1. germanium monosulfide, sheet: PBEsol electron affinity 3.3 eV
2. Zr₃Cl₄F₂, sheet: r2SCAN electron affinity 2.8 eV
3. BiSbSeTe₂, sheet, strained +2% along both in-plane axes: PBE+D3(BJ) electron affinity 4.6 eV
4. SnPtTe4, sheet, +1.2% biaxial strain in its plane: RPBE electron affinity 4.7 eV
5. Ge₂SeTe, sheet, uniaxially strained in-plane by +2%, normal to a shortest lattice vector, remaining dimensions unchanged: r2SCAN+rVV10 electron affinity 3.6 eV
6. aluminum nitride, sheet: rev-vdW-DF2 electron affinity 2.7 eV
7. SnO2, sheet: PBE electron affinity 5.9 eV
8. V₂MoReSeS₇, sheet, constrained to the W₂MoReSeS₇ lattice: PBEsol (remark: doubtful) electron affinity 5.3 eV
9. CoC₂N₂S₂, sheet: PBE electron affinity 4.8 eV
10. Zn₃NiBr₈, sheet: LDA electron affinity 5.8 eV
11. Mo₂Te₃S, sheet: optB88-vdW (remark: doubtful) electron affinity 3.9 eV
12. Si₂AsP, sheet, strained +1% along both in-plane axes: AM05 electron affinity 3.7 eV
13. thallium(I) oxide, sheet: PBE+SOC electron affinity 3.6 eV
14. ZrTiSnSe6, sheet, +2.4% biaxial strain in its plane: PBE electron affinity 5.4 eV
15. bismuth telluride, sheet, strained +0.75% along both in-plane axes: HSE06+D4 electron affinity 4.5 eV
16. indium monotelluride, sheet, strained +2% along both in-plane axes: PW91 electron affinity 4.4 eV
17. CdSn₃O₄, sheet, in-plane uniaxial ε = -2%, ⊥ shortest lattice translation: LDA (remark: doubtful) electron affinity 2.6 eV
18. InB₂N₃, sheet, in-plane uniaxial ε = +3%, ⊥ shortest lattice translation: PBE electron affinity 2.1 eV
19. Bi₄O₃Te₃, sheet: HSE06 electron affinity 4.6 eV
20. HfZrS₄, sheet, strained +0.75% along both in-plane axes: HSE06 electron affinity 5.0 eV
21. Hf2ZrTiN4Br4, sheet, +0.75% biaxial strain in its plane: r2SCAN (remark: doubtful) electron affinity 5.0 eV
22. HgZnCl₄, sheet: LDA electron affinity 4.8 eV
23. InGaS₂, sheet: PBEsol (remark: doubtful) electron affinity 4.5 eV
24. Sb₆STe₈, sheet, strained +2.4% along both in-plane axes: AM05 electron affinity 4.7 eV